When the (Y_Al–Si_Al) defect complex in 2H-aluminum nitride (charge 0, spin 1/2, about C1 symmetry, nucleus: Al with 4 N at 1.87 to 1.90 Å, 3.13 Å from the atom with the most spin) is calculated with DFT-HSE06 (remark: the isotropic part lacks core polarization), the ²⁷Al Fermi contact coupling A_iso is 33.8 MHz and the ²⁷Al anisotropic hyperfine constant b (A∥ = a + 2b) is 1.85 MHz. When the (Oᵢ–Ge_Al) defect complex in corundum (aluminum oxide) (charge 0, spin 1/2, about C1 symmetry, nucleus: Al with 7 O at 1.87 to 2.12 Å, 2.01 Å from the atom with the most spin) is calculated with PBEsol on HSE06 geometries (remark: this charge is never the stable one; the isotropic part lacks core polarization), the ²⁷Al Fermi contact coupling A_iso is -19.9 MHz and the ²⁷Al anisotropic hyperfine constant b (A∥ = a + 2b) is -0.95 MHz.